Simulation summary

crystal, space group, case, functional, DOS within ~0.4 eV of E_F [states/eV per atom]
anti-CdI2-type dititanium oxide, -, "vanadium at the titanium position, 25% V doping", GGA-PBE, 0.601
Mo2 Se2 Te6 W1 Zr1, "Pm, no. 6", -, GGA-PBEsol, 0.430